{"compound": "the gas-phase reaction Ga(OH)3 → Ga(OH)2 + OH", "method": "a collision-limit estimate on CCSD(T)//PBE0-D3(BJ)", "remark": "not checked against measurements", "log10 of the upper limit to the high-pressure-limit rate constant (s⁻¹) at 200 °C": -29.5, "log10 of the upper limit to the high-pressure-limit rate constant (s⁻¹) at 300 °C": -21.2, "log10 of the upper limit to the high-pressure-limit rate constant (s⁻¹) at 400 °C": -15.4}
{"compound": "gas-phase reaction TaCl2(NH2)3 → TaCl(NH2)3 + Cl", "method": "a collision-limit estimate on ωB97M-V//PBE0-D3(BJ)", "remark": "not checked against measurements", "log10 of the upper limit to the high-pressure-limit rate constant (s⁻¹) at 200 °C": -27.4, "log10 of the upper limit to the high-pressure-limit rate constant (s⁻¹) at 300 °C": -19.5, "log10 of the upper limit to the high-pressure-limit rate constant (s⁻¹) at 400 °C": -14.0}
{"compound": "gas-phase reaction Zn(NHMe)2 → Zn(NHMe) + NHMe", "method": "a collision-limit estimate on r2SCAN-D4//PBE0-D3(BJ)", "remark": "not checked against measurements", "log10 of the upper limit to the high-pressure-limit rate constant (s⁻¹) at 200 °C": -13.2, "log10 of the upper limit to the high-pressure-limit rate constant (s⁻¹) at 300 °C": -7.5, "log10 of the upper limit to the high-pressure-limit rate constant (s⁻¹) at 400 °C": -3.5}
{"compound": "gas-phase reaction ReCp(CO)2(thf) → ReCp(CO)2 + THF", "system": "thf: tetrahydrofuran", "method": "a collision-limit estimate on ωB97M(2)//PBE0-D3(BJ)", "remark": "not checked against measurements", "log10 of the upper limit to the high-pressure-limit rate constant (s⁻¹) at 200 °C": 3.5, "log10 of the upper limit to the high-pressure-limit rate constant (s⁻¹) at 300 °C": 6.2, "log10 of the upper limit to the high-pressure-limit rate constant (s⁻¹) at 400 °C": 8.1}
{"compound": "the gas-phase reaction Pt(CO)3(CNMe) → Pt(CO)2(CNMe) + CO", "system": "CNMe: methyl isocyanide", "method": "a collision-limit estimate on ωB97M-V//PBE0-D3(BJ)", "remark": "not checked against measurements; at the collision or kT/h limit", "log10 of the upper limit to the high-pressure-limit rate constant (s⁻¹) at 200 °C": 13.0, "log10 of the upper limit to the high-pressure-limit rate constant (s⁻¹) at 300 °C": 13.1, "log10 of the upper limit to the high-pressure-limit rate constant (s⁻¹) at 400 °C": 13.1}
{"compound": "gas-phase reaction Mg(thd)2 → Mg(thd) + thd", "system": "thd: 2,2,6,6-tetramethyl-3,5-heptanedionato", "method": "a collision-limit estimate on PBE0-D3(BJ)", "remark": "not checked against measurements", "log10 of the upper limit to the high-pressure-limit rate constant (s⁻¹) at 200 °C": -35.1, "log10 of the upper limit to the high-pressure-limit rate constant (s⁻¹) at 300 °C": -25.1, "log10 of the upper limit to the high-pressure-limit rate constant (s⁻¹) at 400 °C": -18.0}
{"compound": "the gas-phase reaction AlH2(OEt) → AlH2 + OEt", "method": "a collision-limit estimate on ωB97M(2)//PBE0-D3(BJ)", "remark": "not checked against measurements", "log10 of the upper limit to the high-pressure-limit rate constant (s⁻¹) at 200 °C": -35.0, "log10 of the upper limit to the high-pressure-limit rate constant (s⁻¹) at 300 °C": -25.7, "log10 of the upper limit to the high-pressure-limit rate constant (s⁻¹) at 400 °C": -19.1}
{"compound": "gas-phase reaction GaCl2Br → GaCl2 + Br", "method": "a collision-limit estimate on ωB97M(2)//PBE0-D3(BJ)", "remark": "not checked against measurements", "log10 of the upper limit to the high-pressure-limit rate constant (s⁻¹) at 200 °C": -21.7, "log10 of the upper limit to the high-pressure-limit rate constant (s⁻¹) at 300 °C": -15.0, "log10 of the upper limit to the high-pressure-limit rate constant (s⁻¹) at 400 °C": -10.3}
{"compound": "gas-phase reaction SnH2(py) → SnH2 + pyridine", "system": "py: pyridine", "method": "a collision-limit estimate on ωB97M-V//PBE0-D3(BJ)", "remark": "not checked against measurements", "log10 of the upper limit to the high-pressure-limit rate constant (s⁻¹) at 200 °C": 6.7, "log10 of the upper limit to the high-pressure-limit rate constant (s⁻¹) at 300 °C": 8.5, "log10 of the upper limit to the high-pressure-limit rate constant (s⁻¹) at 400 °C": 9.7}
{"compound": "the gas-phase reaction Ti(OMe)4(NH3) → Ti(OMe)4 + NH3", "method": "a collision-limit estimate on ωB97M-V//PBE0-D3(BJ)", "remark": "not checked against measurements; at the collision or kT/h limit", "log10 of the upper limit to the high-pressure-limit rate constant (s⁻¹) at 400 °C": 13.1}
{"compound": "the gas-phase reaction AsCl2(NEtMe) → AsCl2 + NEtMe", "method": "a collision-limit estimate on CCSD(T)//PBE0-D3(BJ)", "remark": "not checked against measurements", "log10 of the upper limit to the high-pressure-limit rate constant (s⁻¹) at 200 °C": -8.4, "log10 of the upper limit to the high-pressure-limit rate constant (s⁻¹) at 300 °C": -3.5, "log10 of the upper limit to the high-pressure-limit rate constant (s⁻¹) at 400 °C": -0.1}
{"compound": "the gas-phase reaction AlMe2(GeH3) → AlMe2 + GeH3", "method": "a collision-limit estimate on ωB97M(2)//PBE0-D3(BJ)", "remark": "not checked against measurements", "log10 of the upper limit to the high-pressure-limit rate constant (s⁻¹) at 200 °C": -15.7, "log10 of the upper limit to the high-pressure-limit rate constant (s⁻¹) at 300 °C": -10.0, "log10 of the upper limit to the high-pressure-limit rate constant (s⁻¹) at 400 °C": -6.1}
{"compound": "gas-phase reaction SeMe(NCO) → SeMe + NCO", "method": "a collision-limit estimate on PBE0-D3(BJ)", "remark": "not checked against measurements", "log10 of the upper limit to the high-pressure-limit rate constant (s⁻¹) at 200 °C": -10.7, "log10 of the upper limit to the high-pressure-limit rate constant (s⁻¹) at 300 °C": -5.8, "log10 of the upper limit to the high-pressure-limit rate constant (s⁻¹) at 400 °C": -2.3}
{"compound": "gas-phase reaction VCl3(NiPr2) → VCl3 + NiPr2", "method": "a collision-limit estimate on CCSD(T)//PBE0-D3(BJ)", "remark": "not checked against measurements; the program warned about an electronic state", "log10 of the upper limit to the high-pressure-limit rate constant (s⁻¹) at 200 °C": -14.8, "log10 of the upper limit to the high-pressure-limit rate constant (s⁻¹) at 300 °C": -8.7, "log10 of the upper limit to the high-pressure-limit rate constant (s⁻¹) at 400 °C": -4.4}
{"compound": "gas-phase reaction BMe2Cl → BMeCl + Me", "method": "a collision-limit estimate on ωB97M(2)//PBE0-D3(BJ)", "remark": "not checked against measurements", "log10 of the upper limit to the high-pressure-limit rate constant (s⁻¹) at 200 °C": -30.0, "log10 of the upper limit to the high-pressure-limit rate constant (s⁻¹) at 300 °C": -21.4, "log10 of the upper limit to the high-pressure-limit rate constant (s⁻¹) at 400 °C": -15.4}
{"compound": "gas-phase reaction WCl4(NMe2)2 → WCl4(NMe2) + NMe2", "method": "a collision-limit estimate on PBE0-D3(BJ)", "remark": "not checked against measurements", "log10 of the upper limit to the high-pressure-limit rate constant (s⁻¹) at 200 °C": -0.9, "log10 of the upper limit to the high-pressure-limit rate constant (s⁻¹) at 300 °C": 2.8, "log10 of the upper limit to the high-pressure-limit rate constant (s⁻¹) at 400 °C": 5.3}